DD-PBE0 on HSE06 geometries run on wurtzite ZnO [P63mc], Sn on Zn's site next to a vacancy of Zn, charge +2, spin 1, about Cs symmetry, nucleus: Zn with 4 O at 1.94 to 2.01 Å, 2.01 Å from the atom with the most spin, mean of 2 alike (remark: the isotropic part lacks core polarization) finished: ⁶⁷Zn Fermi contact parameter a = -10.0 MHz, Zn-67 anisotropic HFCC A_dip (A∥ = A_iso + 2A_dip) = -1.01 MHz